Relaxed structures from a DFT study of the etch step (*Ge)2(*GeH)Ge(SH) + H2O(g) + H2O(g) → (*Ge)2(*GeH)Ge(OH) + H2O(g) + H2S(g) (H2O replacing SH, with a second H2O as the proton's relay) on Ge(100)-(2×1), with one SH and one H on each dimer, and every SH on the same side of the row

They can include metastable forms and reference structures, such as a clean host or a free molecule. Learned potentials proposed many of the starting structures, and made any amorphous part.

A slab (Ge56H28O2S4), relaxed in r2SCAN+rVV10 with the first 32 atoms held:
90
Lattice="11.3135 0 0 0 11.3135 0 0 0 27.5" pbc="T T F"
H 3.677 0.849 6.008
H 9.332 0.846 6.002
H 4.809 1.98 6.006
H 10.468 1.982 6.001
H 0.847 3.673 6.001
H 6.505 3.678 6.008
H 1.982 4.81 6.002
H 7.637 4.81 6.006
H 3.674 6.501 6
H 9.333 6.506 6.008
H 4.812 7.637 6.001
H 10.465 7.64 6.005
H 0.85 9.334 6.009
H 6.503 9.33 6.001
H 1.98 10.467 6.006
H 7.641 10.466 6
Ge 2.828 0 6.938
Ge 8.485 0 6.938
Ge 0 2.828 6.938
Ge 5.657 2.828 6.938
Ge 2.828 5.657 6.938
Ge 8.485 5.657 6.938
Ge 0 8.485 6.938
Ge 5.657 8.485 6.938
Ge 1.414 1.414 8.353
Ge 7.071 1.414 8.353
Ge 4.243 4.243 8.353
Ge 9.899 4.243 8.353
Ge 1.414 7.071 8.353
Ge 7.071 7.071 8.353
Ge 4.243 9.899 8.353
Ge 9.899 9.899 8.353
Ge 11.292 0.024 9.76
Ge 8.507 2.807 9.757
Ge 2.802 2.851 9.762
Ge 0.021 5.636 9.756
Ge 5.638 5.678 9.76
Ge 2.849 8.465 9.758
Ge 8.463 8.505 9.763
Ge 5.677 11.292 9.755
Ge 4.241 1.411 11.083
Ge 7.077 4.244 11.087
Ge 9.903 7.068 11.089
Ge 1.415 9.902 11.088
Ge 4.243 7.071 11.25
Ge 9.898 1.416 11.254
Ge 1.405 4.244 11.257
Ge 7.066 9.901 11.252
Ge 5.663 2.819 12.44
Ge 8.504 5.642 12.46
Ge 0.005 8.484 12.451
Ge 2.839 11.305 12.456
Ge 8.475 0.008 12.709
Ge 11.299 2.836 12.723
Ge 2.821 5.664 12.705
Ge 5.651 8.489 12.711
Ge 1.49 1.339 13.989
Ge 6.993 1.505 14.01
Ge 4.317 4.162 13.972
Ge 7.163 7.001 13.981
Ge 1.34 7.155 14.01
Ge 9.966 9.822 13.991
Ge 4.163 9.971 14.026
Ge 9.812 4.315 14.053
Ge 3.369 2.296 15.245
Ge 6.165 5.152 15.232
Ge 0.524 10.788 15.246
Ge 5.142 0.52 15.268
Ge 7.939 3.351 15.314
Ge 10.81 6.18 15.281
Ge 9.033 7.949 15.269
Ge 2.3 9.008 15.287
H 5.5 0.175 16.723
H 8.289 2.896 16.733
H 11.239 5.854 16.718
H 2.649 8.649 16.738
S 5.27 5.954 17.149
S 11.262 0.249 17.275
S 2.875 3.029 17.312
H 6.273 6.828 17.38
S 8.521 8.606 17.355
H 2.315 1.87 17.711
H 10.645 10.425 17.657
H 8.622 7.337 17.837
O 8.76 5.381 17.917
H 9.633 5.1 18.205
H 8.13 4.795 18.39
H 6.08 4.327 18.652
H 6.678 2.943 18.94
O 6.8 3.877 19.127

A slab (Ge56H28O2S4), relaxed in r2SCAN+rVV10 with the first 32 atoms held:
90
Lattice="11.3135 0 0 0 11.3135 0 0 0 27.5" pbc="T T F"
H 3.677 0.849 6.008
H 9.332 0.846 6.002
H 4.809 1.98 6.006
H 10.468 1.982 6.001
H 0.847 3.673 6.001
H 6.505 3.678 6.008
H 1.982 4.81 6.002
H 7.637 4.81 6.006
H 3.674 6.501 6
H 9.333 6.506 6.008
H 4.812 7.637 6.001
H 10.465 7.64 6.005
H 0.85 9.334 6.009
H 6.503 9.33 6.001
H 1.98 10.467 6.006
H 7.641 10.466 6
Ge 2.828 0 6.938
Ge 8.485 0 6.938
Ge 0 2.828 6.938
Ge 5.657 2.828 6.938
Ge 2.828 5.657 6.938
Ge 8.485 5.657 6.938
Ge 0 8.485 6.938
Ge 5.657 8.485 6.938
Ge 1.414 1.414 8.353
Ge 7.071 1.414 8.353
Ge 4.243 4.243 8.353
Ge 9.899 4.243 8.353
Ge 1.414 7.071 8.353
Ge 7.071 7.071 8.353
Ge 4.243 9.899 8.353
Ge 9.899 9.899 8.353
Ge 11.291 0.024 9.761
Ge 8.508 2.806 9.758
Ge 2.803 2.85 9.762
Ge 0.022 5.635 9.756
Ge 5.637 5.679 9.76
Ge 2.848 8.466 9.758
Ge 8.462 8.506 9.763
Ge 5.677 11.293 9.756
Ge 4.239 1.41 11.085
Ge 7.075 4.242 11.087
Ge 9.904 7.068 11.087
Ge 1.415 9.902 11.088
Ge 4.244 7.075 11.249
Ge 9.897 1.415 11.257
Ge 1.407 4.243 11.256
Ge 7.067 9.904 11.253
Ge 5.664 2.817 12.443
Ge 8.504 5.641 12.455
Ge 0.004 8.483 12.45
Ge 2.838 11.303 12.459
Ge 8.474 0.008 12.715
Ge 11.304 2.833 12.723
Ge 2.821 5.668 12.701
Ge 5.649 8.495 12.713
Ge 1.489 1.331 13.994
Ge 6.988 1.501 14.019
Ge 4.314 4.165 13.969
Ge 9.815 4.313 14.045
Ge 7.165 7.003 13.975
Ge 1.344 7.159 14.007
Ge 9.968 9.822 13.993
Ge 4.163 9.977 14.033
Ge 3.355 2.303 15.245
Ge 6.18 5.142 15.217
Ge 5.133 0.529 15.285
Ge 7.951 3.344 15.311
Ge 10.816 6.177 15.272
Ge 9.036 7.941 15.267
Ge 2.298 9.011 15.29
Ge 0.518 10.787 15.261
H 5.495 0.179 16.735
H 8.295 2.916 16.738
H 11.241 5.854 16.712
H 2.653 8.638 16.736
S 5.306 5.927 17.163
S 11.227 0.199 17.291
S 2.626 2.899 17.287
H 6.356 6.728 17.447
S 8.506 8.566 17.362
H 10.44 10.443 17.541
H 3.728 3.61 17.59
H 8.738 7.325 17.862
O 8.864 5.353 18.044
H 9.727 4.934 18.101
H 6.183 4.306 18.533
H 8.244 4.737 18.484
O 6.836 3.726 18.968
H 6.539 3.641 19.878

A slab (Ge56H28O2S4), relaxed in r2SCAN+rVV10 with the first 32 atoms held:
90
Lattice="11.3135 0 0 0 11.3135 0 0 0 27.5" pbc="T T F"
H 3.677 0.849 6.008
H 9.332 0.846 6.002
H 4.809 1.98 6.006
H 10.468 1.982 6.001
H 0.847 3.673 6.001
H 6.505 3.678 6.008
H 1.982 4.81 6.002
H 7.637 4.81 6.006
H 3.674 6.501 6
H 9.333 6.506 6.008
H 4.812 7.637 6.001
H 10.465 7.64 6.005
H 0.85 9.334 6.009
H 6.503 9.33 6.001
H 1.98 10.467 6.006
H 7.641 10.466 6
Ge 2.828 0 6.938
Ge 8.485 0 6.938
Ge 0 2.828 6.938
Ge 5.657 2.828 6.938
Ge 2.828 5.657 6.938
Ge 8.485 5.657 6.938
Ge 0 8.485 6.938
Ge 5.657 8.485 6.938
Ge 1.414 1.414 8.353
Ge 7.071 1.414 8.353
Ge 4.243 4.243 8.353
Ge 9.899 4.243 8.353
Ge 1.414 7.071 8.353
Ge 7.071 7.071 8.353
Ge 4.243 9.899 8.353
Ge 9.899 9.899 8.353
Ge 11.291 0.025 9.759
Ge 8.506 2.808 9.758
Ge 2.803 2.851 9.761
Ge 0.019 5.637 9.757
Ge 5.639 5.678 9.761
Ge 2.852 8.463 9.756
Ge 8.463 8.504 9.764
Ge 5.679 11.29 9.756
Ge 4.243 1.412 11.082
Ge 7.078 4.246 11.092
Ge 9.899 7.066 11.094
Ge 1.416 9.9 11.079
Ge 9.894 1.417 11.253
Ge 1.405 4.244 11.254
Ge 4.249 7.075 11.25
Ge 7.067 9.899 11.255
Ge 5.665 2.82 12.443
Ge 0.006 8.487 12.444
Ge 2.842 11.299 12.446
Ge 8.501 5.643 12.473
Ge 8.474 0.009 12.711
Ge 11.296 2.837 12.718
Ge 2.822 5.669 12.697
Ge 5.658 8.485 12.722
Ge 1.488 1.332 13.969
Ge 6.994 1.507 14.016
Ge 4.316 4.169 13.971
Ge 7.166 6.998 14.009
Ge 1.342 7.159 13.999
Ge 9.97 9.823 13.986
Ge 4.165 9.974 14.025
Ge 9.819 4.315 14.061
Ge 3.358 2.293 15.224
Ge 0.528 10.789 15.239
Ge 5.138 0.526 15.272
Ge 7.947 3.349 15.321
Ge 6.166 5.14 15.252
Ge 10.819 6.188 15.277
Ge 9.044 7.959 15.278
Ge 2.301 9.009 15.281
H 5.485 0.187 16.73
H 8.286 2.894 16.743
H 11.283 5.866 16.705
H 2.65 8.645 16.731
S 5.376 5.972 17.21
S 11.274 0.245 17.271
S 2.764 3.026 17.271
H 4.356 5.096 17.295
S 8.549 8.653 17.344
H 10.656 10.418 17.647
H 2.329 1.833 17.722
H 8.546 7.38 17.822
O 8.849 5.412 17.852
H 9.747 5.229 18.142
H 8.274 4.837 18.402
H 6.305 4.485 18.776
H 6.811 3.06 19.039
O 6.984 3.981 19.257

A slab (Ge56H28O2S4), relaxed in r2SCAN+rVV10 with the first 32 atoms held:
90
Lattice="11.3135 0 0 0 11.3135 0 0 0 27.5" pbc="T T F"
H 3.677 0.849 6.008
H 9.332 0.846 6.002
H 4.809 1.98 6.006
H 10.468 1.982 6.001
H 0.847 3.673 6.001
H 6.505 3.678 6.008
H 1.982 4.81 6.002
H 7.637 4.81 6.006
H 3.674 6.501 6
H 9.333 6.506 6.008
H 4.812 7.637 6.001
H 10.465 7.64 6.005
H 0.85 9.334 6.009
H 6.503 9.33 6.001
H 1.98 10.467 6.006
H 7.641 10.466 6
Ge 2.828 0 6.938
Ge 8.485 0 6.938
Ge 0 2.828 6.938
Ge 5.657 2.828 6.938
Ge 2.828 5.657 6.938
Ge 8.485 5.657 6.938
Ge 0 8.485 6.938
Ge 5.657 8.485 6.938
Ge 1.414 1.414 8.353
Ge 7.071 1.414 8.353
Ge 4.243 4.243 8.353
Ge 9.899 4.243 8.353
Ge 1.414 7.071 8.353
Ge 7.071 7.071 8.353
Ge 4.243 9.899 8.353
Ge 9.899 9.899 8.353
Ge 11.29 0.022 9.761
Ge 2.809 2.849 9.764
Ge 8.51 2.804 9.756
Ge 0.022 5.635 9.756
Ge 5.634 5.677 9.759
Ge 2.847 8.466 9.758
Ge 8.462 8.511 9.762
Ge 5.676 11.294 9.757
Ge 4.244 1.41 11.095
Ge 7.07 4.234 11.081
Ge 9.904 7.074 11.081
Ge 1.413 9.902 11.09
Ge 4.24 7.071 11.248
Ge 9.899 1.415 11.256
Ge 1.411 4.243 11.254
Ge 7.068 9.91 11.255
Ge 8.493 5.648 12.432
Ge 5.676 2.811 12.458
Ge 0.007 8.478 12.455
Ge 2.826 11.312 12.462
Ge 8.476 0.015 12.724
Ge 11.308 2.832 12.717
Ge 2.825 5.661 12.708
Ge 5.646 8.496 12.702
Ge 1.49 1.343 14.015
Ge 4.314 4.148 13.974
Ge 9.803 4.317 14.005
Ge 7.144 6.99 13.963
Ge 1.35 7.156 14.019
Ge 9.976 9.827 13.993
Ge 4.157 9.974 14.017
Ge 7 1.506 14.056
Ge 6.153 5.153 15.233
Ge 9.03 7.923 15.223
Ge 5.128 0.515 15.283
Ge 3.362 2.297 15.284
Ge 7.96 3.38 15.323
Ge 10.803 6.164 15.252
Ge 2.301 9.016 15.293
Ge 0.517 10.788 15.271
H 5.476 0.085 16.719
H 8.432 3.029 16.737
H 11.128 5.821 16.716
H 2.665 8.65 16.738
S 5.326 6.072 17.13
H 7.399 8.915 17.195
S 11.181 0.131 17.313
H 4.408 5.102 17.333
S 2.733 2.855 17.355
S 8.556 8.263 17.411
H 10.289 10.439 17.443
H 4.012 2.774 17.816
O 5.957 2.597 17.919
H 6.201 1.732 18.261
H 6.536 3.235 18.39
H 6.919 5.282 18.648
H 8.327 4.762 18.961
O 7.397 4.584 19.129

A slab (Ge56H28O2S4), relaxed in r2SCAN+rVV10 with the first 32 atoms held:
90
Lattice="11.3135 0 0 0 11.3135 0 0 0 27.5" pbc="T T F"
H 3.677 0.849 6.008
H 9.332 0.846 6.002
H 4.809 1.98 6.006
H 10.468 1.982 6.001
H 0.847 3.673 6.001
H 6.505 3.678 6.008
H 1.982 4.81 6.002
H 7.637 4.81 6.006
H 3.674 6.501 6
H 9.333 6.506 6.008
H 4.812 7.637 6.001
H 10.465 7.64 6.005
H 0.85 9.334 6.009
H 6.503 9.33 6.001
H 1.98 10.467 6.006
H 7.641 10.466 6
Ge 2.828 0 6.938
Ge 8.485 0 6.938
Ge 0 2.828 6.938
Ge 5.657 2.828 6.938
Ge 2.828 5.657 6.938
Ge 8.485 5.657 6.938
Ge 0 8.485 6.938
Ge 5.657 8.485 6.938
Ge 1.414 1.414 8.353
Ge 7.071 1.414 8.353
Ge 4.243 4.243 8.353
Ge 9.899 4.243 8.353
Ge 1.414 7.071 8.353
Ge 7.071 7.071 8.353
Ge 4.243 9.899 8.353
Ge 9.899 9.899 8.353
Ge 11.291 0.028 9.758
Ge 8.505 2.809 9.759
Ge 2.801 2.851 9.758
Ge 0.02 5.635 9.759
Ge 5.641 5.677 9.76
Ge 2.851 8.464 9.758
Ge 8.465 8.501 9.759
Ge 5.676 11.292 9.758
Ge 4.237 1.416 11.082
Ge 7.079 4.247 11.094
Ge 9.897 7.065 11.092
Ge 1.416 9.906 11.08
Ge 4.247 7.07 11.248
Ge 7.07 9.895 11.246
Ge 9.9 1.422 11.254
Ge 1.407 4.239 11.255
Ge 5.653 2.828 12.442
Ge 0.004 8.49 12.438
Ge 8.512 5.633 12.477
Ge 2.837 11.307 12.455
Ge 8.477 0.006 12.696
Ge 11.301 2.838 12.73
Ge 2.825 5.659 12.698
Ge 5.66 8.482 12.71
Ge 1.486 1.334 13.999
Ge 6.99 1.497 13.988
Ge 4.319 4.174 13.995
Ge 7.161 6.992 13.997
Ge 1.337 7.151 13.982
Ge 9.963 9.823 13.984
Ge 4.17 9.969 14.013
Ge 9.831 4.313 14.08
Ge 3.376 2.285 15.239
Ge 0.539 10.758 15.236
Ge 5.151 0.514 15.262
Ge 7.938 3.335 15.285
Ge 6.187 5.133 15.261
Ge 10.826 6.194 15.286
Ge 9.043 7.946 15.261
Ge 2.313 8.988 15.26
H 5.506 0.173 16.718
H 8.201 2.866 16.721
H 11.287 5.944 16.723
H 2.655 8.63 16.713
O 10.827 3.335 17.246
S 0.044 0.07 17.35
H 10.675 2.381 17.324
S 2.902 2.982 17.34
H 0.477 3.426 17.326
S 5.543 5.765 17.327
H 6.328 6.864 17.325
S 8.55 8.609 17.356
H 10.496 10.364 17.575
H 9.551 4.622 17.736
O 8.913 5.361 17.739
H 2.619 1.751 17.809
H 8.842 7.384 17.859
H 8.066 4.997 18.021

A slab (Ge56H24OS3), relaxed in r2SCAN+rVV10 with the first 32 atoms held:
84
Lattice="11.3135 0 0 0 11.3135 0 0 0 27.5" pbc="T T F"
H 3.677 0.849 6.008
H 9.332 0.846 6.002
H 4.809 1.98 6.006
H 10.468 1.982 6.001
H 0.847 3.673 6.001
H 6.505 3.678 6.008
H 1.982 4.81 6.002
H 7.637 4.81 6.006
H 3.674 6.501 6
H 9.333 6.506 6.008
H 4.812 7.637 6.001
H 10.465 7.64 6.005
H 0.85 9.334 6.009
H 6.503 9.33 6.001
H 1.98 10.467 6.006
H 7.641 10.466 6
Ge 2.828 0 6.938
Ge 8.485 0 6.938
Ge 0 2.828 6.938
Ge 5.657 2.828 6.938
Ge 2.828 5.657 6.938
Ge 8.485 5.657 6.938
Ge 0 8.485 6.938
Ge 5.657 8.485 6.938
Ge 1.414 1.414 8.353
Ge 7.071 1.414 8.353
Ge 4.243 4.243 8.353
Ge 9.899 4.243 8.353
Ge 1.414 7.071 8.353
Ge 7.071 7.071 8.353
Ge 4.243 9.899 8.353
Ge 9.899 9.899 8.353
Ge 11.292 0.022 9.762
Ge 8.511 2.804 9.756
Ge 2.807 2.85 9.761
Ge 0.02 5.635 9.757
Ge 5.634 5.679 9.76
Ge 2.847 8.468 9.759
Ge 8.463 8.507 9.761
Ge 5.675 11.294 9.756
Ge 4.241 1.412 11.09
Ge 7.074 4.238 11.079
Ge 9.898 7.068 11.088
Ge 1.415 9.903 11.094
Ge 7.067 9.904 11.249
Ge 9.901 1.414 11.256
Ge 1.411 4.243 11.252
Ge 4.239 7.076 11.25
Ge 5.672 2.817 12.445
Ge 8.488 5.644 12.45
Ge 0.006 8.475 12.455
Ge 2.834 11.312 12.466
Ge 8.477 0.004 12.711
Ge 0 2.831 12.717
Ge 2.821 5.664 12.705
Ge 5.649 8.497 12.707
Ge 1.494 1.343 14.013
Ge 6.994 1.491 14.022
Ge 4.32 4.165 13.968
Ge 9.818 4.313 14.017
Ge 7.14 6.996 13.983
Ge 1.343 7.153 14.022
Ge 9.977 9.827 13.99
Ge 4.163 9.98 14.028
Ge 6.182 5.114 15.237
Ge 9.032 7.928 15.229
Ge 5.126 0.536 15.283
Ge 3.36 2.329 15.263
Ge 7.968 3.345 15.285
Ge 10.803 6.164 15.274
Ge 2.3 9.014 15.291
Ge 0.52 10.79 15.263
H 5.498 0.171 16.73
H 8.332 2.982 16.731
H 11.14 5.823 16.732
H 2.662 8.645 16.736
O 5.566 5.514 16.881
H 7.594 9.266 17.128
S 11.209 0.184 17.293
S 2.738 3.031 17.296
H 3.741 3.93 17.383
H 6.2 6.048 17.375
S 8.506 8.313 17.398
H 10.46 10.404 17.548

A slab (Ge56H24OS3), relaxed in r2SCAN+rVV10 with the first 32 atoms held:
84
Lattice="11.3135 0 0 0 11.3135 0 0 0 27.5" pbc="T T F"
H 3.677 0.849 6.008
H 9.332 0.846 6.002
H 4.809 1.98 6.006
H 10.468 1.982 6.001
H 0.847 3.673 6.001
H 6.505 3.678 6.008
H 1.982 4.81 6.002
H 7.637 4.81 6.006
H 3.674 6.501 6
H 9.333 6.506 6.008
H 4.812 7.637 6.001
H 10.465 7.64 6.005
H 0.85 9.334 6.009
H 6.503 9.33 6.001
H 1.98 10.467 6.006
H 7.641 10.466 6
Ge 2.828 0 6.938
Ge 8.485 0 6.938
Ge 0 2.828 6.938
Ge 5.657 2.828 6.938
Ge 2.828 5.657 6.938
Ge 8.485 5.657 6.938
Ge 0 8.485 6.938
Ge 5.657 8.485 6.938
Ge 1.414 1.414 8.353
Ge 7.071 1.414 8.353
Ge 4.243 4.243 8.353
Ge 9.899 4.243 8.353
Ge 1.414 7.071 8.353
Ge 7.071 7.071 8.353
Ge 4.243 9.899 8.353
Ge 9.899 9.899 8.353
Ge 11.292 0.022 9.762
Ge 2.806 2.85 9.761
Ge 8.512 2.803 9.755
Ge 0.02 5.636 9.757
Ge 5.634 5.68 9.76
Ge 2.846 8.469 9.759
Ge 8.463 8.507 9.76
Ge 5.676 11.293 9.758
Ge 4.242 1.413 11.091
Ge 7.078 4.24 11.074
Ge 9.901 7.071 11.089
Ge 1.415 9.905 11.098
Ge 4.236 7.076 11.249
Ge 7.068 9.902 11.25
Ge 9.901 1.414 11.257
Ge 1.408 4.241 11.251
Ge 5.676 2.821 12.441
Ge 8.492 5.643 12.446
Ge 2.833 0.003 12.47
Ge 0.006 8.478 12.458
Ge 8.479 0.002 12.71
Ge -0.001 2.831 12.721
Ge 2.817 5.662 12.702
Ge 5.647 8.494 12.706
Ge 1.489 1.342 14.027
Ge 7 1.494 14.015
Ge 4.323 4.169 13.964
Ge 9.82 4.319 14.021
Ge 7.14 6.99 13.972
Ge 1.336 7.148 14.024
Ge 9.975 9.825 13.995
Ge 4.162 9.975 14.027
Ge 3.4 2.302 15.245
Ge 6.192 5.125 15.238
Ge 8.989 7.959 15.24
Ge 5.151 0.516 15.28
Ge 7.966 3.346 15.282
Ge 10.777 6.188 15.28
Ge 2.303 9.006 15.289
Ge 0.525 10.78 15.273
H 5.504 0.176 16.735
H 8.33 2.98 16.728
H 11.138 5.824 16.73
H 2.667 8.639 16.735
O 5.777 5.703 16.89
H 2.238 3.931 17.087
S 11.269 0.167 17.322
H 5.216 5.06 17.344
S 8.295 8.654 17.257
S 3.09 2.934 17.391
H 7.54 7.561 17.489
H 10.582 10.363 17.631

A slab (Ge56H24OS3), relaxed in r2SCAN+rVV10 with the first 32 atoms held:
84
Lattice="11.3135 0 0 0 11.3135 0 0 0 27.5" pbc="T T F"
H 3.677 0.849 6.008
H 9.332 0.846 6.002
H 4.809 1.98 6.006
H 10.468 1.982 6.001
H 0.847 3.673 6.001
H 6.505 3.678 6.008
H 1.982 4.81 6.002
H 7.637 4.81 6.006
H 3.674 6.501 6
H 9.333 6.506 6.008
H 4.812 7.637 6.001
H 10.465 7.64 6.005
H 0.85 9.334 6.009
H 6.503 9.33 6.001
H 1.98 10.467 6.006
H 7.641 10.466 6
Ge 2.828 0 6.938
Ge 8.485 0 6.938
Ge 0 2.828 6.938
Ge 5.657 2.828 6.938
Ge 2.828 5.657 6.938
Ge 8.485 5.657 6.938
Ge 0 8.485 6.938
Ge 5.657 8.485 6.938
Ge 1.414 1.414 8.353
Ge 7.071 1.414 8.353
Ge 4.243 4.243 8.353
Ge 9.899 4.243 8.353
Ge 1.414 7.071 8.353
Ge 7.071 7.071 8.353
Ge 4.243 9.899 8.353
Ge 9.899 9.899 8.353
Ge 11.292 0.022 9.762
Ge 2.806 2.85 9.761
Ge 8.51 2.805 9.756
Ge 0.02 5.636 9.758
Ge 5.635 5.679 9.76
Ge 2.847 8.468 9.758
Ge 8.463 8.507 9.76
Ge 5.676 11.293 9.757
Ge 4.243 1.414 11.089
Ge 7.075 4.24 11.08
Ge 9.899 7.069 11.089
Ge 1.416 9.903 11.094
Ge 4.238 7.074 11.249
Ge 7.068 9.902 11.25
Ge 9.9 1.415 11.255
Ge 1.409 4.242 11.251
Ge 5.672 2.82 12.446
Ge 2.836 0 12.464
Ge 8.489 5.646 12.452
Ge 0.007 8.477 12.455
Ge 8.477 0.005 12.71
Ge 11.311 2.832 12.718
Ge 2.821 5.662 12.703
Ge 5.648 8.493 12.706
Ge 1.494 1.342 14.011
Ge 6.991 1.487 14.02
Ge 4.319 4.166 13.973
Ge 9.822 4.319 14.021
Ge 7.141 6.997 13.986
Ge 1.338 7.147 14.02
Ge 9.976 9.826 13.989
Ge 4.168 9.981 14.024
Ge 6.209 5.098 15.24
Ge 9.017 7.95 15.236
Ge 5.132 0.529 15.288
Ge 3.367 2.317 15.258
Ge 7.976 3.332 15.284
Ge 10.793 6.177 15.282
Ge 2.302 9.011 15.278
Ge 0.524 10.787 15.262
H 5.498 0.169 16.734
H 8.33 2.98 16.735
H 11.143 5.825 16.735
H 2.664 8.643 16.727
O 5.822 5.45 16.971
H 5.267 6.233 17.053
S 11.272 0.2 17.301
S 2.761 3.001 17.304
S 8.414 8.654 17.287
H 3.864 3.764 17.456
H 8.012 7.438 17.703
H 10.639 10.376 17.651

A slab (Ge56H24OS3), relaxed in r2SCAN+rVV10 with the first 32 atoms held:
84
Lattice="11.3135 0 0 0 11.3135 0 0 0 27.5" pbc="T T F"
H 3.677 0.849 6.008
H 9.332 0.846 6.002
H 4.809 1.98 6.006
H 10.468 1.982 6.001
H 0.847 3.673 6.001
H 6.505 3.678 6.008
H 1.982 4.81 6.002
H 7.637 4.81 6.006
H 3.674 6.502 6
H 9.333 6.506 6.008
H 4.812 7.638 6.001
H 10.465 7.64 6.005
H 0.85 9.334 6.009
H 6.503 9.33 6.001
H 1.98 10.467 6.006
H 7.641 10.466 6
Ge 2.828 0 6.938
Ge 8.485 0 6.938
Ge 0 2.828 6.938
Ge 5.657 2.828 6.938
Ge 2.828 5.657 6.938
Ge 8.485 5.657 6.938
Ge 0 8.485 6.938
Ge 5.657 8.485 6.938
Ge 1.414 1.414 8.353
Ge 7.071 1.414 8.353
Ge 4.243 4.243 8.353
Ge 9.899 4.243 8.353
Ge 1.414 7.071 8.353
Ge 7.071 7.071 8.353
Ge 4.243 9.899 8.353
Ge 9.899 9.899 8.353
Ge 11.292 0.021 9.762
Ge 8.509 2.805 9.755
Ge 2.807 2.85 9.76
Ge 0.02 5.637 9.757
Ge 5.635 5.679 9.761
Ge 2.847 8.466 9.758
Ge 8.463 8.507 9.761
Ge 5.677 11.294 9.758
Ge 4.246 1.417 11.089
Ge 7.077 4.241 11.08
Ge 9.902 7.071 11.088
Ge 1.416 9.902 11.092
Ge 1.41 4.243 11.25
Ge 7.068 9.901 11.25
Ge 9.897 1.414 11.254
Ge 4.237 7.073 11.251
Ge 5.674 2.824 12.45
Ge 8.496 5.644 12.447
Ge 0.007 8.479 12.457
Ge 2.839 11.311 12.458
Ge 8.478 0.002 12.71
Ge 11.307 2.835 12.711
Ge 2.818 5.661 12.706
Ge 5.648 8.492 12.705
Ge 1.488 1.341 13.995
Ge 6.998 1.491 14.019
Ge 4.321 4.17 13.978
Ge 9.824 4.321 14.021
Ge 7.144 6.993 13.973
Ge 1.332 7.145 14.024
Ge 9.972 9.823 13.994
Ge 4.167 9.977 14.022
Ge 3.375 2.301 15.236
Ge 6.202 5.126 15.241
Ge 8.998 7.956 15.242
Ge 0.536 10.781 15.249
Ge 5.142 0.519 15.282
Ge 7.972 3.342 15.281
Ge 10.782 6.184 15.287
Ge 2.308 9.003 15.28
H 5.491 0.175 16.737
H 8.335 2.98 16.728
H 11.14 5.825 16.736
H 2.662 8.652 16.733
O 5.819 5.728 16.893
S 0.017 0.227 17.298
S 2.922 3.168 17.26
S 8.332 8.666 17.263
H 5.324 5.073 17.401
H 7.574 7.578 17.506
H 2.547 2.011 17.838
H 10.857 10.363 17.75

A slab (Ge56H24OS3), relaxed in r2SCAN+rVV10 with the first 32 atoms held:
84
Lattice="11.3135 0 0 0 11.3135 0 0 0 27.5" pbc="T T F"
H 3.677 0.849 6.008
H 9.332 0.846 6.002
H 4.809 1.98 6.006
H 10.468 1.982 6.001
H 0.847 3.673 6.001
H 6.505 3.678 6.008
H 1.982 4.81 6.002
H 7.637 4.81 6.006
H 3.674 6.501 6
H 9.333 6.506 6.008
H 4.812 7.637 6.001
H 10.465 7.64 6.005
H 0.85 9.334 6.009
H 6.503 9.33 6.001
H 1.98 10.467 6.006
H 7.641 10.466 6
Ge 2.828 0 6.938
Ge 8.485 0 6.938
Ge 0 2.828 6.938
Ge 5.657 2.828 6.938
Ge 2.828 5.657 6.938
Ge 8.485 5.657 6.938
Ge 0 8.485 6.938
Ge 5.657 8.485 6.938
Ge 1.414 1.414 8.353
Ge 7.071 1.414 8.353
Ge 4.243 4.243 8.353
Ge 9.899 4.243 8.353
Ge 1.414 7.071 8.353
Ge 7.071 7.071 8.353
Ge 4.243 9.899 8.353
Ge 9.899 9.899 8.353
Ge 11.292 0.022 9.76
Ge 8.508 2.809 9.757
Ge 2.806 2.851 9.76
Ge 0.015 5.638 9.758
Ge 5.636 5.679 9.76
Ge 2.852 8.465 9.757
Ge 8.463 8.506 9.762
Ge 5.678 11.29 9.756
Ge 4.246 1.413 11.083
Ge 7.079 4.248 11.086
Ge 9.894 7.069 11.096
Ge 1.419 9.901 11.085
Ge 1.407 4.245 11.247
Ge 9.898 1.415 11.251
Ge 4.245 7.074 11.253
Ge 7.066 9.897 11.252
Ge 5.676 2.818 12.439
Ge 0.012 8.478 12.449
Ge 8.48 5.658 12.474
Ge 2.837 11.311 12.452
Ge 8.479 0.001 12.705
Ge 11.304 2.836 12.709
Ge 2.82 5.662 12.699
Ge 5.655 8.487 12.721
Ge 1.485 1.338 13.988
Ge 7.002 1.494 14.015
Ge 4.324 4.165 13.958
Ge 9.816 4.314 14.024
Ge 7.138 6.998 14.037
Ge 1.344 7.152 14.016
Ge 9.976 9.822 13.983
Ge 4.159 9.975 14.02
Ge 3.369 2.307 15.223
Ge 0.521 10.792 15.249
Ge 5.136 0.525 15.267
Ge 7.964 3.342 15.294
Ge 6.175 5.111 15.265
Ge 10.809 6.166 15.274
Ge 9.05 7.942 15.26
Ge 2.298 9.014 15.286
H 5.486 0.18 16.725
H 8.334 2.961 16.734
H 11.16 5.824 16.73
H 2.658 8.653 16.735
O 5.68 5.638 16.902
S 2.913 3.17 17.249
H 7.76 9.353 17.201
S 11.264 0.25 17.274
H 5.173 4.948 17.349
S 8.703 8.42 17.432
H 10.572 10.452 17.611
H 2.566 2.009 17.836
